{"compound": "ZnO", "system": "P in an interstitial position", "method": "DD-RSH-CAM", "remark": "this charge state isn't settled", "d_min(P–O), q = +5 [Å]": 1.53, "d_min(P–O), q = +4 [Å]": 1.53, "d_min(P–O), q = +1 [Å]": 1.58, "d_min(P–O), q = 0 [Å]": 1.59}
{"compound": "sapphire (Al2O3)", "system": "P in an interstitial position", "method": "HSE", "d_min(P–O), q = +5 [Å]": 1.62, "d_min(P–O), q = +4 [Å]": 1.59, "d_min(P–O), q = +3 [Å]": 1.59, "d_min(P–O), q = +1 [Å]": 1.77, "d_min(P–O), q = -1 [Å]": 1.63, "d_min(P–Al), q = -3 [Å]": 2.14}
{"compound": "MgO", "system": "P in an interstitial position", "method": "HSE", "remark": "this charge state isn't settled", "d_min(P–O), q = +5 [Å]": 1.53, "d_min(P–O), q = +3 [Å]": 1.61, "d_min(P–O), q = 0 [Å]": 1.57, "d_min(P–O), q = -1 [Å]": 1.64}
{"compound": "ZrSiO4", "space_group": "I41/amd", "system": "P on Si's site", "method": "DD-RSH-CAM", "d_min(P–O), q = +1 [Å]": 1.52, "off-center displacement of P (charge state +1) [Å]": 0.00, "d_min(P–O), q = -1 [Å]": 1.55, "off-center displacement of P (charge state -1) [Å]": 1.12, "d_min(P–O), q = -2 [Å]": 1.55, "off-center displacement of P (charge state -2) [Å]": 1.13}
{"compound": "tetragonal BaTiO3", "system": "P in an interstitial position", "method": "HSE", "remark": "the perfect host is probably unstable at 0 K", "d_min(P–O), q = +5 [Å]": 1.52, "d_min(P–O), q = +3 [Å]": 1.54, "d_min(P–O), q = -1 [Å]": 1.61}
{"compound": "monoclinic HfO2", "space_group": "P2_1/c, #14", "system": "P on the O site, on the 4e site with 3 Hf + 1 O neighbours at a mean 2.19 Å", "method": "DD-RSH-CAM", "d_min(P–O), q = +5 [Å]": 1.55, "off-center displacement of P (charge state +5) [Å]": 1.33, "d_min(P–O), q = +3 [Å]": 1.63, "off-center displacement of P (charge state +3) [Å]": 1.37, "d_min(P–O), q = +1 [Å]": 1.75, "off-center displacement of P (charge state +1) [Å]": 1.37}
{"compound": "α-BeO", "system": "P on the Be site", "method": "r²SCAN", "d_min(P–O), q = +3 [Å]": 1.55, "off-center displacement of P (charge state +3) [Å]": 0.01, "d_min(P–O), q = +1 [Å]": 1.65, "off-center displacement of P (charge state +1) [Å]": 0.13, "d_min(P–O), q = 0 [Å]": 1.76, "off-center displacement of P (charge state 0) [Å]": 0.41}
{"compound": "zircon-type HfSiO4", "system": "P on the Hf site", "method": "r²SCAN", "d_min(P–O), q = -3 [Å]": 1.83, "off-center displacement of P (charge state -3) [Å]": 0.56}